Simulation summary

[r2SCAN+rVV10] germanium and titanium co-doped ZrO2, monoclinic P21/c polymorph, 3.12% and 3.12% of cation sites respectively, fully relaxed, single Zr30GeTiO64 SQS: ⟨Z*⟩ of Ge = 4.50 e, ⟨Z*⟩ of Zr = 5.31 e, ⟨Z*⟩ of Ti = 5.19 e, ⟨Z*⟩ of O = -2.64 e
[r2SCAN+rVV10] polar Pca2₁ phase of ZrO2 with 6.25 cat.% Ge, (111) film, biaxial strain ε = +2%, one quasi-random cation arrangement in a Zr30Ge2O64 cell (remark: the polar phase is strongly distorted): ⟨Z*⟩ of Ge = 4.46 e, ⟨Z*⟩ of Zr = 5.36 e, ⟨Z*⟩ of O = -2.65 e